Formula; Space group; Case; Functional; Remark; Binding energy of the complex (positive if association is favoured) [eV]
Rh; Fm-3m; Cu-N pair (Cu on Rh's site and interstitial N), 108-site supercell, 2.03 Å apart, sharing 4 host neighbours, N beside 5 Rh; r²SCAN; not checked against measurements; 0.174
RuAl (ruthenium monoaluminide); Pm-3m; Ti_Al + N_i defect complex, CsCl-type structure, 108-site supercell, separation 1.88 Å, 4 shared host neighbours, N with 1 Al and 4 Ru neighbours; r²SCAN; not checked against measurements; 0.360